{"formula": "a shorted capacitor of tetragonal (P4mm) PbZr0.5Ti0.5O3 (001) between Ru(0001) electrodes", "case": "11 cation planes thick, ending in PbO, ordered alloy, hcp Ru strained to fit the film, single domain", "xc": "r²SCAN+rVV10", "remark": "not checked against measurements", "principal strain ε_min of the electrode constrained to the film lattice (negative if compressive) [%]": -1.5, "higher principal epitaxial strain of the electrode on the film (tensile positive) [%]": 2.4}
{"formula": "a shorted capacitor of monoclinic (P21/c) HfO2 (001) between O-ended RuO2(100) electrodes", "case": "8 cation planes thick, clamped to the polar phase's lattice, twofold axis a along the polar phase's long axis, rutile RuO2 strained to fit the film, single domain", "xc": "r²SCAN+rVV10", "remark": "not checked against measurements", "principal strain ε_min of the electrode constrained to the film lattice (negative if compressive) [%]": -4.4, "higher principal epitaxial strain of the electrode on the film (tensile positive) [%]": -1.7}